Simulation summary

formula  symmetry  theory  avg. Bader vol. (Li) [Å^3]  avg. Bader vol. (Rh) [Å^3]  avg. Bader vol. (F) [Å^3]
LiRhF6  R-3, no. 148  r²SCAN  3.0  9.5  13.9